Calculated properties

monoclinic MgCd₄ZnTe₆ (Cm), +1% biaxial strain in the (001) plane / PBE / atomic volume 35.1 Å³ per atom
hexagonal TiCo₆Ge₆ (P6/mmm), +2% biaxial strain in the (11-20) plane / PBE / atomic volume 13.5 Å³ per atom
trigonal HfSi₇C₈ (P3m1) / PET-OMat-S (machine-learned potential) / atomic volume 11.2 Å³ per atom
WMoN2 (P63/mmc), -0.8% biaxial strain in the (0001) plane / PBE / atomic volume 10.0 Å³ per atom